DFT results

Task: estimate the LDA result for the (110) facet of chalcopyrite AlGaAs$_2$ (I$\bar{4}$2d) (film thickness 10.0 Å) (remark: doubtful: it includes the strain energy of another functional's geometry).
Answer: surface energy σ 0.90 J/m^2

Task: estimate the HSE06 result for the (001) surface of Ca4PtAu (C2/c) (10.9 Å film).
Answer: DOS near E$_F$ (about ±0.2 eV) 0.536 states/eV per atom